Fe in Fm-3m / PET-OMAD-S (machine-learned potential) / Hill shear modulus: 197.7 GPa / VRH Young's modulus: 486.3 GPa / stiffness matrix element C11: 493.4 GPa / stiffness matrix element C12: 203.8 GPa / stiffness matrix element C44: 243.5 GPa / ν (Hill average): 0.230 [lab value: Fe (Im-3m): shear modulus 82 GPa (polycrystal, electrolytic), Poisson's ratio 0.291 (isotropic-solid value); Fe (α, Im-3m): Young's modulus 210 GPa (293 K)]
MgHgSe2 in P-4m2 / LDA / Hill shear modulus: 12.47 GPa / VRH Young's modulus: 34.77 GPa / stiffness matrix element C11: 81.59 GPa / stiffness matrix element C12: 41.33 GPa / stiffness matrix element C13: 49.11 GPa
Pt5InP in P4/mmm / PET-OMAD-S (machine-learned potential) / Hill shear modulus: 61.33 GPa / VRH Young's modulus: 168.3 GPa / stiffness matrix element C11: 287.7 GPa / stiffness matrix element C12: 207.6 GPa / stiffness matrix element C13: 165.1 GPa / stiffness matrix element C33: 319.0 GPa
zinc-blende InP in F-43m, biaxial ε_∥ = -0.75%, (111) plane / PBEsol / Hill shear modulus: 32.26 GPa / VRH Young's modulus: 83.94 GPa / elastic strain energy: 1.406 meV per atom / mean in-plane normal stress in the tension-positive convention: -1.093 GPa / ν (Hill average): 0.301 [lab value: InP (zincblende, F-43m): Poisson's ratio 0.37 (single crystal, 300 K, stress and strain within (111) plane, derived from measured elastic constants, ultrasound velocity); unstrained InP (zincblende, F-43m): shear modulus 36.5 GPa (isotropic polycrystal average), Young's modulus 92 GPa (single crystal, 300 K, any direction within (111) plane, derived from measured elastic constants, ultrasound velocity)]
LaSn2Pb in P4/mmm / PET-OMAD-S (machine-learned potential) / Hill shear modulus: 15.05 GPa / VRH Young's modulus: 41.28 GPa / highest Γ-point phonon frequency of the simulation cell: 130.0 1/cm / ΔE_mix vs. Pm-3m LaPb3 and Pm-3m LaSn3: 0.667 meV per atom / ν (Hill average): 0.371 / longitudinal sound speed in the polycrystalline material: 2.895 km/s
NaZnAs in P4/nmm / PET-OMAD-S (machine-learned potential) / Hill shear modulus: 22.62 GPa / VRH Young's modulus: 57.05 GPa / stiffness matrix element C11: 89.65 GPa / stiffness matrix element C12: 17.94 GPa / stiffness matrix element C13: 20.43 GPa / stiffness matrix element C33: 64.78 GPa
TlSe-type TlInTe2 / PBEsol / Hill shear modulus: 15.67 GPa / VRH Young's modulus: 39.37 GPa / stiffness matrix element C11: 40.59 GPa / stiffness matrix element C12: 17.70 GPa / stiffness matrix element C13: 16.73 GPa
NbMo in Pm-3m / SevenNet-l3i5 (machine-learned potential) / Hill shear modulus: 41.56 GPa / VRH Young's modulus: 117.3 GPa / stiffness matrix element C11: 283.8 GPa / stiffness matrix element C12: 187.8 GPa / stiffness matrix element C44: 37.74 GPa / ν (Hill average): 0.411